Compound; Case; Functional; Remark; Result
ZB ZnS(110) at a coverage of 1 H2S per top-layer Zn (2/3 as H2S*, 1/3 as SH* + H*); "band of the S-H stretch of SH2 bonded to Zn (the 2nd highest in wavenumber of 6 such; 3 modes per cell), 1.2 nm² supercell"; rev-vdW-DF2; -; average length of the stretching bonds 1.377 Å
hydroxylated α-Al2O3(0001), with 15.3 bridging OH per nm²; "band of the Si-Cl stretch of Cl bonded to Si (mixed with the motion of the slab's own bonds; one mode per cell) at the reacting site after the step O-H* + SiH2Cl2 → O-SiH2Cl* + HCl, 1.4 nm² cell"; DFT-PBEsol; the product may have lower forms; average length of the stretching bonds 2.095 Å
chlorine-terminated Si(001) 2×1 surface; band of the antisymmetric Si-Cl stretch of Cl bonded to Si (2 modes per cell) at the reacting site after the step SiCl2(g) + Cl* → SiCl3* (at a surface Ge atom next to Ge), 2.4 nm² supercell; r²SCAN+rVV10; the product may have lower forms; "average length of the stretching bonds 2.030 Å; Cartesian IFC between the bonded atoms in the bond direction 15.8 eV/Å²"
hydroxylated α-cristobalite SiO2(101) (single silanols, 4.9 OH/nm²); "band of the symmetric Si-C stretch of CH3 bonded to Si (mixed with the Si-N stretch of N bonded to two C and Si; one mode per cell) at the reacting site after the step O-H* + SiMe2(NMe2)2 → O-SiMe2(NMe2)* + HNMe2, 1.6 nm² supercell"; rev-vdW-DF2; the product may have lower forms; average length of the stretching bonds 1.863 Å
NH2/H-terminated AlN(10-10) (one NH2 on each surface Al, one H on each surface N); band of the N-H stretch of hydrogen-bonded NH bonded to three Al (one mode per cell) at the reacting site after the step N-H* + MoO2Cl2 → N-MoO2Cl* + HCl, 0.9 nm² supercell; DFT-PBEsol; the product may have lower forms; average length of the stretching bonds 1.052 Å
bare monoclinic HfO2(-111); "band of the Si-O stretch of O bonded to two Hf and Si (mixed with the skeletal bend at Si bonded to three C and O; one mode per cell) at the reacting site after the step SiMe3(NMe2) → SiMe3* + NMe2*, 1.3 nm² cell"; rev-vdW-DF2; the product may have lower forms; average length of the stretching bonds 1.678 Å
β-phase Si3N4 (0001) surface with areal densities of 6.0 NH2/nm² and 6.0 NH/nm²; band of the antisymmetric N-H stretch of weakly hydrogen-bonded NH2 bonded to Hf and Si (one mode per cell) at the reacting site after the step N-HfCl3* + NH3 → N-HfCl2(NH2)* + HCl (earlier: HfCl4 binds at N-H and loses Cl as HCl), 1.5 nm² supercell; rev-vdW-DF2; the product may have lower forms; average length of the stretching bonds 1.022 Å
clean Si0.75Ge0.25(001)-2×1; band of the Si-H stretch of SiH bonded to Ge and two Si (one mode per cell) at the reacting site after the step SiH4(g) → SiH3* + H* (at the two atoms of one dimer (bare Si and bare Si)), 2.4 nm² supercell; DFT-PBEsol; the product may have lower forms; average length of the stretching bonds 1.508 Å
bare Ru(0001); "band of the Ru-C stretch of CH bonded to two C and Ru (mixed with the skeletal bend at CH bonded to two C and Ru; the higher in wavenumber of 2 such; one mode per cell) at the reacting site after the step aniline → NHPh* + H* (aniline dissociates at a bond to H), 1.0 nm² cell"; DFT-PBEsol; the product may have lower forms; average length of the stretching bonds 2.124 Å
(OH + H)/Ge(100)-(2×1) with one pair on every dimer and all pairs oriented alike along the row; band of the Ge-O stretch of OH bonded to Ge (2 modes per cell) at the reacting site before the step O-H* + HfCl4 → O-HfCl3* + HCl, 1.3 nm² supercell; r²SCAN+rVV10; -; "average length of the stretching bonds 1.805 Å; Cartesian IFC between the bonded atoms in the bond direction 18.8 eV/Å²"
hydroxylated MgO(111), with 13.1 bridging OH per nm²; band of the O-H stretch of weakly hydrogen-bonded OH bonded to three Mg (3 modes per cell) at the reacting site after the step O-H* + HfCl4 → O-HfCl3* + HCl, 0.9 nm² cell; rev-vdW-DF2; the product may have lower forms; average length of the stretching bonds 0.975 Å